First-principles data

aluminum nitride, aluminum-site molybdenum, charge 0, spin 1/2, about Cs symmetry, nucleus: N with 3 Al at 1.87 Å and 1 Mo at 2.22 Å, 2.22 Å from the atom with the most spin
functional: HSE06
remark: the ground state is unsure
¹⁴N principal hyperfine coupling constant (smallest in magnitude): 0.16 MHz
¹⁴N principal hyperfine coupling constant (middle by magnitude): -3.47 MHz
A(¹⁴N) principal value (largest in magnitude): -3.88 MHz
core polarisation term of the ¹⁴N isotropic HFCC: -0.29 MHz

c-boron nitride, complex formed by the hydrogen interstitial and boron-site magnesium, charge +1, spin 1/2, about Cs symmetry, nucleus: N with 3 B at 1.50 to 1.52 Å and 1 Mg at 1.83 Å, 2.99 Å from the atom with the most spin, mean of 2 alike
functional: HSE06
remark: probably depends on the cell's size
¹⁴N principal hyperfine coupling constant (smallest in magnitude): -1.35 MHz
¹⁴N principal hyperfine coupling constant (middle by magnitude): -1.37 MHz
A(¹⁴N) principal value (largest in magnitude): 7.92 MHz
core polarisation term of the ¹⁴N isotropic HFCC: -3.00 MHz